Ag₂GaBTeSe₃ (space group P1) by vdW-DF3-opt2 (remark: doubtful: it includes the strain energy of another functional's geometry) => energy relative to the composition-weighted average of Ag₂GaBSe₄ and Ag₂GaBTe₄ in their I-4 forms 5.329 meV/atom